Calculated properties

formula  space group  system  theory  result
zinc-blende BeS  -  -  BSE on r2SCAN  linear dichroism of the S K edge 0.00 Mb; depth of the S K edge's first peak under the conduction band by the Bethe-Salpeter equation -2.2 eV
tetragonal VCsO$_{2}$  No. 122  -  r2SCAN+U  calculated least direct gap 1.83 eV; calculated band gap with spin-orbit coupling 1.46 eV
ZnAs2Br2  R-3m  -  r2SCAN with the gap of HSE06, with independent particles  film's extinction coefficient k at 193 nm 1.84; film's refractive index n at 193 nm 2.31
tetragonal AlBe$_{2}$CuTe$_{4}$  No. 82  (100) facet  r2SCAN+rVV10  surface energy 1.1 J/m²